| Formula | Symmetry | Case | Method | Remark | Result |
|---|---|---|---|---|---|
| Ir3Cr | Pm-3m | arsenic dopant on a chromium site, 1/8 substitution | PBEsol+DMFT | - | largest persistent d-electron local moment in the paramagnet 1.088 Bohr magnetons; maximum instantaneous local moment of a d shell 2.290 Bohr magnetons |
| ordered RbI0.25Cl1.75 | Amm2 | - | PBEsol | doubtful | electron effective mass m* 1.27 m_e |
| SnAg2Ba2 | - | thin (010)-oriented layer, thickness t ≈ 13 Å (ordered-cell indices), Au substitution at the outermost Ag sites | HSE12 | - | calculated band gap Eg 0.00 eV |
| PdMoTiZr | F-43m | neutral titanium vacancy, 32-atom simulation cell, with respect to the elemental phases | rev-vdW-DF2 | doubtful: it includes the strain energy of another functional's geometry | defect formation enthalpy ΔHf 3.61 eV |
| NaAsS2 | Cc | phosphorus dopant on a sulfur site (4-fold site), 1/16 substitution | HSE06 | doubtful: it includes the strain energy of another functional's geometry | energy of substitution 1.73 eV |
| Ni2As(111) slab | Fm-3m | t_film = 12.5 Å | HSEsol | - | calculated band gap Eg 0.00 eV |
| Ti6ZrN7 | I4/mmm | - | BEEF-vdW | - | E_f -1.63 eV per atom |
| Y6Ag4AlGa | I4/mmm | - | HSE06 | - | calculated band gap Eg 0.00 eV |
| VNaO2F2 | P21 | potassium dopant on a sodium site, 1/4 substitution | r2SCAN+rVV10 | - | energy of substitution 0.01 eV |
| Ru3Nb2Ti(11-20) slab | P-3m1 | t_film = 4.4 Å | PBEsol | - | work function φ 4.42 eV |
| SrCa3Zn8 | P3m1 | neutral Sr-on-Ca antisite (next to 3 Ca, 1 Sr and 12 Zn), 36-atom cell | LDA | - | density of states within about 0.4 eV of the Fermi energy 0.472 states/eV per atom |
| ordered Hf2.5Zr0.5Ir2Cu | C2/m | - | r2SCAN | - | average distance between Zr and its 8 nearest neighbours 2.829 Å; average distance between Hf and its 8 nearest neighbours 2.813 Å |
| CuAgSr2O4 | P4/mmm | - | r2SCAN | - | cell volume per atom 14.0 Å^3/atom |
| Ir5WV4(101) slab | P4/mmm | t_film = 10.8 Å | r2SCAN | doubtful: the cells may differ in a second way, such as a distortion that only some of them made, so their differences needn't come from the stated change | density of states within about 0.2 eV of the Fermi energy 0.862 states/eV per atom |
| Pd3Tl2S2 | R-3m | neutral S-on-Tl antisite (6-fold site), 28-atom cell, from the pure elements | HSE06 | doubtful: it includes the strain energy of another functional's geometry | defect formation enthalpy ΔHf 1.72 eV |
| Al6Rh4CoPt | Amm2 | - | PBEsol+DMFT | - | calculated band gap Eg 0.00 eV |
| Bi3SbS2Te4 | P1 | - | r2SCAN+D3(BJ) | - | unit cell dimension a 4.241 Å; cell parameter along the b axis 7.300 Å; c lattice constant 10.43 Å |
| TaLaO4 | I41/a | - | N12-SX | - | calculated band gap Eg 6.45 eV |
| IrO3 | R-3c | (11-20) surface, 7.2 Å film | PBEsol | - | E_surf 0.97 J m-2 |
| Be2Y2SiO7 | P-421m | neutral Y interstitial, 48-atom cell | r2SCAN | - | M_tot per cell 1 Bohr magnetons |
| OsLi2Cl6 | R-3 | atomically thin sheet, 1 layer thick | rVV10 | - | work function φ 6.26 eV |
| La3GeSe2 | Immm | neutral native selenium interstitial, 30-atom simulation cell, with respect to the elemental phases | SevenNet-0 (machine-learned potential) | - | defect formation enthalpy ΔHf -0.02 eV |
| MgTiTa | P4/nmm | (110) surface, 6.9 Å film | EAM (force field) | - | E_surf 1.17 J m-2 |
| AlGaBa(100) slab | P4/nmm | t_film = 8.9 Å | rSCAN | doubtful: it includes the strain energy of another functional's geometry | E_surf 0.75 J m-2 |